Calculated properties

When polar orthorhombic HfO₂ with Te substituting for 6.25% of the cations (cell and ions relaxed to zero stress, single Hf₃₀Te₂O₆₄ SQS cell) is calculated with r2SCAN+rVV10, the mean Bader charge on Te atoms is 2.48 e, the mean Bader charge on Hf atoms is 2.73 e and the mean Bader charge on O atoms is -1.36 e.